{"formula": "CaYPt2", "sg": "P4/mmm", "xc": "DFT (PBEsol)", "remark": "without LO-TO splitting", "highest zone-center phonon frequency [cm-1]": 237}
{"formula": "TiZn2Ga", "sg": "P4/mmm", "case": "keeping the VZn2Ga lattice", "xc": "PET-OMat-S (machine-learned potential)", "remark": "without LO-TO splitting", "highest zone-center phonon frequency [cm-1]": 300}